When interstitial magnesium in rutile GeO₂ (charge +2, no free-carrier scattering, 1e20 defects/cm³, averaged over directions) is calculated with HSE06 (partly with r2SCAN force constants) + T-matrix and Boltzmann transport (remark: the same calculation in r2SCAN missed its lab check on dopants that give free carriers; the defect's scattering is probably a little low), the κ_L at 200 K is 49.7 W/(m K), the κ_L at 400 K is 25.8 W/(m K) and the κ_L at 600 K is 17.9 W/(m K).